r2SCAN molecular dynamics predicts that the recoil ejection of SiF from the surface of clean Si(100)-p(2×2) buckled-dimer surface after addition of 3.4 F atoms per nm² (SiF with 3 Si-Si bonds to the surface given 8.549 eV of translational energy straight out along the normal, its Si starting 1.52 Å under the highest atom, single run in a 1.18 nm² cell at 0 K) has a SiF kinetic energy perpendicular to the surface at 8.97 fs of 7.55 eV, a SiF kinetic energy perpendicular to the surface at 18.73 fs of 5.39 eV, a SiF kinetic energy perpendicular to the surface at 30.37 fs of 3.32 eV, a SiF kinetic energy perpendicular to the surface at 45.29 fs of 2.42 eV, a SiF kinetic energy perpendicular to the surface at 64.11 fs of 1.76 eV and a SiF kinetic energy perpendicular to the surface at 82.23 fs of 1.25 eV.